{"compound": "gas-phase dissociative ionization e⁻ + MeSH → CH2SH⁺ + H + 2 e⁻", "system": "parent molecule: methanethiol", "method": "ωB97M-V//ωB97X-D3(BJ)", "remark": "not checked against measurements", "thermodynamic energy threshold E_thr at 0 K [eV]": 11.52}